Within r2SCAN+rVV10, CaLaY2Bi4 (space group P2/m) is found to have an E_form of -1.09 eV/atom.
Within r2SCAN+rVV10, cubic perovskite barium hafnium sulfide is found to have an E_form of -2.13 eV/atom.
Li₂Ba₃I₈ (space group #12) was studied in r2SCAN+rVV10, where its E_form equals -1.77 eV/atom.
Hf₂Ni₄ZnIn (space group #164) was studied in r2SCAN, where its E_form equals -0.40 eV/atom.
Within r2SCAN, Ce₂CoNi₂ (space group #12) is found to have an E_form of -0.25 eV/atom.
Within r2SCAN+rVV10, Sr₅SiSb₂ (space group #62) is found to have an E_form of -0.99 eV/atom.
La₃CBi (space group #221) was studied in r2SCAN+rVV10, where its E_form equals -0.66 eV/atom.
B2 ZrZn was studied in r2SCAN, where its E_form equals -0.32 eV/atom.
Within r2SCAN+rVV10, Sr₃NiP₂ (space group #62) is found to have an E_form of -0.98 eV/atom.
Rh₂ZrSn (space group #139) was studied in r2SCAN, where its E_form equals -0.84 eV/atom.
ordered Rb₀.₅Na₀.₅GaCl₄ (space group #148) was studied in r2SCAN+rVV10, where its E_form equals -1.75 eV/atom.
Within r2SCAN, Sc₄CuAl₁₂ (space group #229) is found to have an E_form of -0.41 eV/atom.
Within r2SCAN+rVV10, C₁₄H₁₀F₃NO (space group #2) is found to have an E_form of -0.34 eV/atom.
Within r2SCAN, La8Rh5Pd (space group I-4) is found to have an E_form of -0.75 eV/atom.
Within r2SCAN, Y₅Ni (space group #12) is found to have an E_form of -0.05 eV/atom.
Within r2SCAN, V₃W₃Al (space group #2) is found to have an E_form of -0.07 eV/atom.